| Compound | Symmetry | Method | Formation energy [eV/atom] | measured |
|---|---|---|---|---|
| Ge5 Nb1 | P-1 | DFT (r2SCAN) | -0.05 | - |
| Mo2 N3 Y1 | Cmcm | DFT (r2SCAN) | -0.70 | - |
| GeC | R-3m | r2SCAN+rVV10 | 0.48 | - |
| Co1 Ga2 O6 Pt1 | Pbam | r2SCAN+U | -1.57 | - |
| Ge1 Hf1 O6 Zn2 | C2/m | hybrid DFT (HSE06) | -2.23 | - |
| Ti2O3(SO4) | P2/c | r2SCAN+rVV10 | -2.59 | - |
| CoTe2 | Pa-3 | DFT (r2SCAN) | -0.14 | CoTe2 (Pnnm): formation enthalpy -19.5 kcal/mol (measured at 603-723 K, corrected to 298 K with estimated heat capacity change, emf cell) |
| Ga1 O2 Y1 | P2_1/m | DFT (r2SCAN) | -2.60 | - |